First-principles data

With RPBE, we obtain for a (0001) film of Co (about 8 Å thick) a density of states within about 0.2 eV of the Fermi level of 0.699 states/eV per atom, a spin polarisation near the Fermi level of -58.12 % and a largest spin moment on one atom of 1.751 μB.